DFT results

We ran ωB97X-D3(BJ) on the gas-phase TS for protolytic formation of Hf(OH)3I from Hf(OH)2I2 and H2O with release of HI (singlet reaction channel) and found that its distance between the Hf and I atoms of the bond being broken is 3.24 Å, its Mayer bond order of the scissile hafnium–iodine bond is 0.25, its distance between the H and O atoms of the bond being broken is 1.53 Å, its Mayer bond order of the scissile hydrogen–oxygen bond is 0.14, its length of the forming Hf–O bond is 2.03 Å and its Mayer bond order of the forming Hf-O bond is 0.82.
We ran rev-vdW-DF2 on S out-diffusion at Si-terminated NbSi2(10-12) (S coverage 1.0 nm⁻², lowest-energy subsurface site (depth ≤ 2.15 Å) → lowest-energy adsorption site) (remark: not checked against measurements; a host atom moved far off its site; metastable, as a structure with a displaced host atom lies over 1 eV lower; a lower route may have been missed; rough, as the saddle is mainly a motion of other atoms; the saddle leads to a state with a displaced host atom) and found that its ΔZPE‡ is -0.02 eV and its attempt frequency ν_0 (T = 300 °C) is 6.3e+12 s⁻¹.
We ran DD-PBE0 on HSE06 geometries on Ti_Hf-V_O in hafnon (HfSiO4) (charge -1, spin 1/2, about Cs symmetry, nucleus: Hf with 7 O at 2.09 to 2.27 Å, 3.63 Å from the atom with the most spin) and found that its Voronoi atomic spin population ρ is -0.001 electrons.
We ran ωB97X-D3(BJ) on the product complex of the gas-phase ligand exchange MoCp2Cl2 + Si2H6 → MoHCp2Cl + SiH3SiH2Cl (spin singlet) and found that its entropy difference ΔS vs. free reactants (298 K, 1 bar) is -168.9 J/(mol K) and its Hirshfeld charge of the first reactant fragment is 0.04 e.
We ran harmonic transition-state theory on optB88-vdW//rev-vdW-DF2 on the reaction TiCpCl3* → TiCl3* + (Cp)* on Al-terminated Al3Ti(110) precovered with 5.0 C2H5 per nm² (1.4 nm² cell) (remark: the same calculation in rev-vdW-DF2 missed its lab check on clean surfaces' barriers; the program warned about an electronic state; the layer rearranges into a higher form than its reference, and a lower one may exist; a lower path, on which other bonds change too, may exist; may be too fast, as any rise to the separated fragments isn't counted) and found that its log10(k_f/s⁻¹) at 200 °C is -24.8, its log10(k_f/s⁻¹) at 300 °C is -18.1, its log10(k_f/s⁻¹) at 400 °C is -13.4 and its log₁₀ of the reaction probability per gas-surface collision at 300 °C, without blocking by the layer is -30.1.
When CH3NH2 adsorbate on NiAl(100), Al-terminated is calculated with r²SCAN+rVV10//rev-vdW-DF2 (remark: the same calculation in rev-vdW-DF2 missed its lab check), the E_ads (negative if bound) is -1.60 eV and the formation energy referenced to gas-phase CH4, NH3 and H2 is -0.45 eV.
When the aqueous cleavage of the Si-O bond of Si(OH)F2-OH by HF2⁻ with NH4⁺ (3 extra explicit H2O, [preassociated etchant] = 1 M, associative mechanism) is calculated with ωB97M-V/SMD//B3LYP-D4 (remark: this method missed its lab check), the gas-phase electronic contribution to the activation free energy at 25 °C is 66.8 kJ mol⁻¹, the solvation part of ΔG_act (continuum model, T = 25 °C) is -31.5 kJ mol⁻¹, the ΔZPE‡ at 25 °C is -0.5 kJ mol⁻¹, the thermal enthalpy contribution to the Gibbs free energy of activation at 25 °C is 1.8 kJ mol⁻¹ and the entropic contribution (−TΔS‡) to the Gibbs free energy of activation at 25 °C is -3.4 kJ mol⁻¹.
When the oxidation of the Si-Si bond of SiHF-Si by peracetic acid with HF in water, on an edge of a ten-atom silicon cage capped with H as on a (100) face (cluster model) (microsolvated by 3 additional waters, 1 M etchant with its components preassociated, oxidation via a stepwise route) is calculated with ωB97M-V/SMD//B3LYP-D4 (remark: this method missed its lab check; the change with temperature is unreliable), the activation free energy at 80 °C (largest rise from the reactants or any earlier minimum) is 83.0 kJ mol⁻¹ and the log10(k_Eyring/s⁻¹) per bond at 80 °C with 1 mol/L pre-associated etchant is 0.6.